Calculated properties

a collision-limit estimate on CCSD(T)//PBE0-D3(BJ) run on gas-phase reaction Al(NMe2)2(OH) → Al(NMe2)(OH) + NMe2 (remark: not checked against measurements) finished: log10 of an upper bound on the high-pressure rate constant in s⁻¹ (200 °C) = -22.5, log10 of an upper bound on the high-pressure rate constant in s⁻¹ (300 °C) = -15.1, log10 of an upper bound on the high-pressure rate constant in s⁻¹ (400 °C) = -10.0
a collision-limit estimate on PBE0-D3(BJ) run on gas-phase reaction CuCl(C2H4) → CuCl + C2H4 (remark: not checked against measurements) finished: log10 of an upper bound on the high-pressure rate constant in s⁻¹ (200 °C) = -0.8, log10 of an upper bound on the high-pressure rate constant in s⁻¹ (300 °C) = 2.3, log10 of an upper bound on the high-pressure rate constant in s⁻¹ (400 °C) = 4.5
a collision-limit estimate on r²SCAN-D4//PBE0-D3(BJ) run on gas-phase reaction WF5(NHMe) → WF5 + NHMe (remark: not checked against measurements) finished: log10 of an upper bound on the high-pressure rate constant in s⁻¹ (200 °C) = -16.4, log10 of an upper bound on the high-pressure rate constant in s⁻¹ (300 °C) = -10.0, log10 of an upper bound on the high-pressure rate constant in s⁻¹ (400 °C) = -5.6
a collision-limit estimate on ωB97M-V//PBE0-D3(BJ) run on gas-phase reaction [Zn(CF3)2]2 → 2 Zn(CF3)2 (remark: not checked against measurements; the dimer is a loose pair) finished: log10 of an upper bound on the high-pressure rate constant in s⁻¹ (200 °C) = 12.3
a collision-limit estimate on PBE0-D3(BJ) run on gas-phase reaction Fe(nacnac)2 → Fe(nacnac) + nacnac, nacnac: N,N'-dimethyl-2,4-pentanediiminato (remark: not checked against measurements; a ground state's spin is unsure) finished: log10 of an upper bound on the high-pressure rate constant in s⁻¹ (200 °C) = -28.0, log10 of an upper bound on the high-pressure rate constant in s⁻¹ (300 °C) = -19.4, log10 of an upper bound on the high-pressure rate constant in s⁻¹ (400 °C) = -13.4
a collision-limit estimate on PBE0-D3(BJ) run on gas-phase reaction ZrCl3(SMe) → ZrCl3 + SMe (remark: not checked against measurements) finished: log10 of an upper bound on the high-pressure rate constant in s⁻¹ (200 °C) = -19.5, log10 of an upper bound on the high-pressure rate constant in s⁻¹ (300 °C) = -13.0, log10 of an upper bound on the high-pressure rate constant in s⁻¹ (400 °C) = -8.3
a collision-limit estimate on ωB97M-V//PBE0-D3(BJ) run on gas-phase reaction GaMe2(NiPr2) → GaMe2 + NiPr2 (remark: not checked against measurements) finished: log10 of an upper bound on the high-pressure rate constant in s⁻¹ (200 °C) = -15.9, log10 of an upper bound on the high-pressure rate constant in s⁻¹ (300 °C) = -9.7, log10 of an upper bound on the high-pressure rate constant in s⁻¹ (400 °C) = -5.3
a collision-limit estimate on r²SCAN-D4//PBE0-D3(BJ) run on gas-phase reaction WEt6 → WEt5 + Et (remark: not checked against measurements) finished: log10 of an upper bound on the high-pressure rate constant in s⁻¹ (200 °C) = 10.2, log10 of an upper bound on the high-pressure rate constant in s⁻¹ (300 °C) = 12.2
a collision-limit estimate on CCSD(T)//PBE0-D3(BJ) run on gas-phase reaction AlMe2(tBu) → AlMe2 + tBu (remark: not checked against measurements) finished: log10 of an upper bound on the high-pressure rate constant in s⁻¹ (200 °C) = -13.3, log10 of an upper bound on the high-pressure rate constant in s⁻¹ (300 °C) = -7.7, log10 of an upper bound on the high-pressure rate constant in s⁻¹ (400 °C) = -3.7
a collision-limit estimate on PBE0-D3(BJ) run on gas-phase reaction SiH3(OEt) → SiH3 + OEt (remark: not checked against measurements) finished: log10 of an upper bound on the high-pressure rate constant in s⁻¹ (200 °C) = -28.4, log10 of an upper bound on the high-pressure rate constant in s⁻¹ (300 °C) = -20.1, log10 of an upper bound on the high-pressure rate constant in s⁻¹ (400 °C) = -14.3
a collision-limit estimate on CCSD(T)//PBE0-D3(BJ) run on gas-phase reaction Cu(hfac)(NH3) → Cu(hfac) + NH3, hfac: hexafluoroacetylacetonato (remark: not checked against measurements) finished: log10 of an upper bound on the high-pressure rate constant in s⁻¹ (200 °C) = 1.3, log10 of an upper bound on the high-pressure rate constant in s⁻¹ (300 °C) = 4.0, log10 of an upper bound on the high-pressure rate constant in s⁻¹ (400 °C) = 6.0
a collision-limit estimate on ωB97M-V//PBE0-D3(BJ) run on gas-phase reaction PPh3 → PPh2 + Ph (remark: not checked against measurements) finished: log10 of an upper bound on the high-pressure rate constant in s⁻¹ (200 °C) = -17.5, log10 of an upper bound on the high-pressure rate constant in s⁻¹ (300 °C) = -10.8, log10 of an upper bound on the high-pressure rate constant in s⁻¹ (400 °C) = -6.1
a collision-limit estimate on PBE0-D3(BJ) run on the gas-phase reaction Y(vinyl)3 → Y(vinyl)2 + vinyl (remark: not checked against measurements) finished: log10 of an upper bound on the high-pressure rate constant in s⁻¹ (200 °C) = -17.1, log10 of an upper bound on the high-pressure rate constant in s⁻¹ (300 °C) = -10.7, log10 of an upper bound on the high-pressure rate constant in s⁻¹ (400 °C) = -6.3
a collision-limit estimate on PBE0-D3(BJ) run on gas-phase reaction Cr(CO)5(thf) → Cr(CO)4(thf) + CO, thf: tetrahydrofuran (remark: not checked against measurements) finished: log10 of an upper bound on the high-pressure rate constant in s⁻¹ (200 °C) = 2.2, log10 of an upper bound on the high-pressure rate constant in s⁻¹ (300 °C) = 5.0, log10 of an upper bound on the high-pressure rate constant in s⁻¹ (400 °C) = 7.0
a collision-limit estimate on CCSD(T)//PBE0-D3(BJ) run on gas-phase reaction ZrCp(OH)3 → ZrCp(OH)2 + OH (remark: not checked against measurements) finished: log10 of an upper bound on the high-pressure rate constant in s⁻¹ (200 °C) = -37.6, log10 of an upper bound on the high-pressure rate constant in s⁻¹ (300 °C) = -28.2, log10 of an upper bound on the high-pressure rate constant in s⁻¹ (400 °C) = -21.7
a collision-limit estimate on ωB97M-V//PBE0-D3(BJ) run on gas-phase reaction NiCl2(tmeda) → NiCl(tmeda) + Cl, tmeda: tetramethylethylenediamine (remark: not checked against measurements) finished: log10 of an upper bound on the high-pressure rate constant in s⁻¹ (200 °C) = -22.5, log10 of an upper bound on the high-pressure rate constant in s⁻¹ (300 °C) = -15.6, log10 of an upper bound on the high-pressure rate constant in s⁻¹ (400 °C) = -10.7
a collision-limit estimate on r²SCAN-D4//PBE0-D3(BJ) run on gas-phase reaction BCl3(py) → BCl3 + pyridine, py: pyridine (remark: not checked against measurements) finished: log10 of an upper bound on the high-pressure rate constant in s⁻¹ (200 °C) = 6.6, log10 of an upper bound on the high-pressure rate constant in s⁻¹ (300 °C) = 8.6, log10 of an upper bound on the high-pressure rate constant in s⁻¹ (400 °C) = 10.1
a collision-limit estimate on PBE0-D3(BJ) run on gas-phase reaction TaF4I → TaF3I + F (remark: not checked against measurements) finished: log10 of an upper bound on the high-pressure rate constant in s⁻¹ (200 °C) = -43.0, log10 of an upper bound on the high-pressure rate constant in s⁻¹ (300 °C) = -32.3, log10 of an upper bound on the high-pressure rate constant in s⁻¹ (400 °C) = -24.9
a collision-limit estimate on r²SCAN-D4//PBE0-D3(BJ) run on gas-phase reaction Al(NMe2)(OiPr)2 → Al(NMe2)(OiPr) + OiPr (remark: not checked against measurements) finished: log10 of an upper bound on the high-pressure rate constant in s⁻¹ (200 °C) = -30.0, log10 of an upper bound on the high-pressure rate constant in s⁻¹ (300 °C) = -21.2, log10 of an upper bound on the high-pressure rate constant in s⁻¹ (400 °C) = -15.0
a collision-limit estimate on CCSD(T)//PBE0-D3(BJ) run on the gas-phase reaction SiMe3(OCH2CF3) → SiMe3 + OCH2CF3 (remark: not checked against measurements) finished: log10 of an upper bound on the high-pressure rate constant in s⁻¹ (200 °C) = -36.1, log10 of an upper bound on the high-pressure rate constant in s⁻¹ (300 °C) = -26.3, log10 of an upper bound on the high-pressure rate constant in s⁻¹ (400 °C) = -19.4
a collision-limit estimate on ωB97M(2)//PBE0-D3(BJ) run on the gas-phase reaction YCl3(NH2Me) → YCl3 + MeNH2 (remark: not checked against measurements) finished: log10 of an upper bound on the high-pressure rate constant in s⁻¹ (200 °C) = 0.3, log10 of an upper bound on the high-pressure rate constant in s⁻¹ (300 °C) = 3.4, log10 of an upper bound on the high-pressure rate constant in s⁻¹ (400 °C) = 5.5
a collision-limit estimate on CCSD(T)//PBE0-D3(BJ) run on gas-phase reaction Nb(nPr)Cl4 → NbCl4 + nPr (remark: not checked against measurements) finished: log10 of an upper bound on the high-pressure rate constant in s⁻¹ (200 °C) = 1.9, log10 of an upper bound on the high-pressure rate constant in s⁻¹ (300 °C) = 5.1, log10 of an upper bound on the high-pressure rate constant in s⁻¹ (400 °C) = 7.3
a collision-limit estimate on CCSD(T)//PBE0-D3(BJ) run on gas-phase reaction ZrCp(OEt)3 → ZrCp(OEt)2 + OEt (remark: not checked against measurements) finished: log10 of an upper bound on the high-pressure rate constant in s⁻¹ (200 °C) = -29.5, log10 of an upper bound on the high-pressure rate constant in s⁻¹ (300 °C) = -20.8, log10 of an upper bound on the high-pressure rate constant in s⁻¹ (400 °C) = -14.6
a collision-limit estimate on PBE0-D3(BJ) run on gas-phase reaction TaEt5 → TaEt4 + Et (remark: not checked against measurements) finished: log10 of an upper bound on the high-pressure rate constant in s⁻¹ (200 °C) = -1.3, log10 of an upper bound on the high-pressure rate constant in s⁻¹ (300 °C) = 2.6, log10 of an upper bound on the high-pressure rate constant in s⁻¹ (400 °C) = 5.2
a collision-limit estimate on r²SCAN-D4//PBE0-D3(BJ) run on the gas-phase reaction AlMe3(PMe3) → AlMe3 + PMe3 (remark: not checked against measurements) finished: log10 of an upper bound on the high-pressure rate constant in s⁻¹ (200 °C) = 7.8, log10 of an upper bound on the high-pressure rate constant in s⁻¹ (300 °C) = 9.5, log10 of an upper bound on the high-pressure rate constant in s⁻¹ (400 °C) = 10.7
a collision-limit estimate on PBE0-D3(BJ) run on gas-phase reaction [CaI2]2 → 2 CaI2 (remark: not checked against measurements) finished: log10 of an upper bound on the high-pressure rate constant in s⁻¹ (200 °C) = -4.2, log10 of an upper bound on the high-pressure rate constant in s⁻¹ (300 °C) = -0.4, log10 of an upper bound on the high-pressure rate constant in s⁻¹ (400 °C) = 2.2
a collision-limit estimate on PBE0-D3(BJ) run on gas-phase reaction MoEt5 → MoEt4 + Et (remark: not checked against measurements) finished: log10 of an upper bound on the high-pressure rate constant in s⁻¹ (200 °C) = 9.8, log10 of an upper bound on the high-pressure rate constant in s⁻¹ (300 °C) = 11.7, log10 of an upper bound on the high-pressure rate constant in s⁻¹ (400 °C) = 13.0
a collision-limit estimate on PBE0-D3(BJ) run on the gas-phase reaction ZrH(OMe)3 → Zr(OMe)3 + H (remark: not checked against measurements) finished: log10 of an upper bound on the high-pressure rate constant in s⁻¹ (200 °C) = -15.6, log10 of an upper bound on the high-pressure rate constant in s⁻¹ (300 °C) = -9.9, log10 of an upper bound on the high-pressure rate constant in s⁻¹ (400 °C) = -5.8
a collision-limit estimate on PBE0-D3(BJ) run on gas-phase reaction AlF3(NHMe2) → AlF3 + HNMe2 (remark: not checked against measurements) finished: log10 of an upper bound on the high-pressure rate constant in s⁻¹ (200 °C) = -2.4, log10 of an upper bound on the high-pressure rate constant in s⁻¹ (300 °C) = 1.2, log10 of an upper bound on the high-pressure rate constant in s⁻¹ (400 °C) = 3.7
a collision-limit estimate on PBE0-D3(BJ) run on gas-phase reaction HfCp2I2 → HfCp2I + I (remark: not checked against measurements) finished: log10 of an upper bound on the high-pressure rate constant in s⁻¹ (200 °C) = -16.4, log10 of an upper bound on the high-pressure rate constant in s⁻¹ (300 °C) = -10.6, log10 of an upper bound on the high-pressure rate constant in s⁻¹ (400 °C) = -6.5
a collision-limit estimate on CCSD(T)//PBE0-D3(BJ) run on gas-phase reaction CaMe2 → CaMe + Me (remark: not checked against measurements) finished: log10 of an upper bound on the high-pressure rate constant in s⁻¹ (200 °C) = -6.8, log10 of an upper bound on the high-pressure rate constant in s⁻¹ (300 °C) = -2.7, log10 of an upper bound on the high-pressure rate constant in s⁻¹ (400 °C) = 0.1
a collision-limit estimate on PBE0-D3(BJ) run on gas-phase reaction SnH2(NMe2)2 → SnH2(NMe2) + NMe2 (remark: not checked against measurements) finished: log10 of an upper bound on the high-pressure rate constant in s⁻¹ (200 °C) = -4.8, log10 of an upper bound on the high-pressure rate constant in s⁻¹ (300 °C) = -0.4, log10 of an upper bound on the high-pressure rate constant in s⁻¹ (400 °C) = 2.6